Simulation summary

(101) surface of α-cristobalite SiO2 with 4.9 Q³ silanols/nm², band of the bend of OH bonded to Hf and Si (one mode per cell) at the reacting site before the step O-HfCl3* + HCOOH → O-HfCl2(O2CH)* + HCl (earlier: HfCl4 binds at O-H and loses Cl as HCl), A_cell = 1.6 nm² / DFT-PBEsol (remark: not checked against measurements; rough, from few k-points) / IR intensity per cell summed over both in-plane directions: 110 km/mol
Ni substituting for Al at the (211) twin boundary in θ-CuAl2, one solute atom per 0.74 nm² / DFT-PBEsol (remark: not checked against measurements) / free-surface minus interface segregation energy per solute atom (Rice-Wang, negative = embrittling), with the most stable site on either fracture surface: 0.08 eV
amorphous ternary oxide containing gallium and zinc in a mole ratio of 1 to 2, Ga atom (bonded to 4 O at 1.81 to 1.89 Å) (the lower in coupling of 2 such), pristine, quenched model 4 / DFT-r2SCAN (remark: such values missed their lab check; a learned potential made the glass) / ⁷¹Ga C_Q: -12.1 MHz / quadrupole asymmetry parameter η: 0.75
bimolecular gas-phase exchange SnCl2 + SiF4 → SnClF + SiClF3 / ωB97M-V//ωB97X-D3(BJ) / Eckart tunnelling factor κ at 100 °C for the highest TS: 1 / Eckart tunnelling factor κ at 200 °C for the highest TS: 1 / Eckart tunnelling factor κ at 300 °C for the highest TS: 1 / Eckart tunnelling factor κ at 400 °C for the highest TS: 1
bare C54-TiSi2(001), F atom (bonded to C, and to Ti of the surface; one of 2 alike) of intact adsorbed CF2, coverage 0.64 per nm² / RPBE ΔSCF on r2SCAN+rVV10 geometries (remark: its lab check passed, but had no case like this; the thin slab distorts; the surface is metastable, as it has a lower form; at best metastable, as a reacted form is lower) / F 1s binding energy (referenced to the Fermi level, calibrated to one measured line): 686.03 eV
H-terminated Si(100)-(2×1) (one H per dimer atom), band of the C-H stretch of CH bonded to two C and Si (one mode per cell) at the reacting site after the step Si-H* + CoCp2 → Si-C5H5* + CoH(C5H5), A_cell = 1.2 nm² / r2SCAN+rVV10 (remark: the product may have lower forms) / bond length averaged over the stretching bonds: 1.097 angstrom / k_∥ (Cartesian, interatomic, along the bond): 29.5 eV/Å²
isolated platinum adatom on TiN(111) with NH groups filling all nitrogen sites of the next growth layer / r2SCAN+rVV10 (remark: a lower site may have been missed; an idealized termination) / shortest distance to an H atom at the transition state of the lowest-barrier hop: 1.53 angstrom / saddle-point height over the outermost atom of the clean surface, lowest-energy hopping path: 1.84 angstrom / Bader charge at the saddle point of the lowest-barrier hop: -0.34 e / magnitude of the Hirshfeld atomic spin population N↑ − N↓ of the adatom at the easiest hop's saddle point: 0.00 μB
monoclinic HfO2 (space group P21/c), N on O's site next to N on O's site, on the O site with 3 Hf neighbours at a mean 2.08 Å and the O site with 3 Hf neighbours at a mean 2.08 Å, net spin 0 μB at charge 0 and 1 μB at charge -1, in a metastable form at charge -1 / HISS (remark: it has rearranged away from the named sites; one charge is never the lowest (negative U); the host also self-traps holes; such values missed their lab check) / E_em for hole capture at q = -1 (vertical, if radiative): 4.26 eV
Al(111) with adsorbed H2 and no other surface species or termination layer, molecularly adsorbed at 0.91 per nm² / r2SCAN+rVV10 / surface deformation energy: 0.00 eV / adsorbate deformation energy: 0.00 eV / interaction energy between the distorted adsorbate and distorted surface: -0.03 eV / E_ads,nl (nonlocal dispersion part of the adsorption energy): -0.02 eV / zero-point energy change upon adsorption (ΔZPE): 0.02 eV / largest harmonic wavenumber of the adsorbed species: 4386 cm-1
molybdenum phosphide MoP (space group #187), migration of the Na interstitial / DFT-r2SCAN / Bader charge on Na in the most stable configuration: 0.68 e / magnetic moment of Na in the lowest-energy state: 0 μB / ground-state relaxation volume: 16.7 Å3 / shortest Na–P interatomic distance in the most stable configuration: 2.18 angstrom / shortest Na–Mo interatomic distance in the most stable configuration: 2.54 angstrom
monoclinic O2Zr (space group #14), Hf_Zr-C_O pair, charge +3, spin 1/2, on the O site with 3 Zr at a mean 2.09 Å, about C1 symmetry, nucleus: O with 1 C at 1.39 Å and 3 Zr at 2.21 to 2.63 Å, 1.39 Å from the atom with the most spin / DFT-HSE06 / smallest-magnitude principal value of the ¹⁷O hyperfine tensor: 3.13 MHz / intermediate-magnitude principal value of the ¹⁷O hyperfine tensor: 6.46 MHz / ¹⁷O HFC principal value A_ii (greatest in magnitude): -39.7 MHz / core contribution to the ¹⁷O Fermi contact term: 10.6 MHz
W(110), with half a layer of O in threefold hollows (2×1), reaction H2 → H* + H* (dissociative adsorption), 1.13 nm² cell / rev-vdW-DF2//r2SCAN+rVV10 (remark: r2SCAN+rVV10 missed its lab check on barriers; a barrierless path may exist) / activation barrier from the adsorbed state: 0.11 eV / apparent activation energy (TS relative to the separated reactants): 0.05 eV / E_a,rev: 0.94 eV / overall energy barrier (largest rise from any state to a later one): 0.11 eV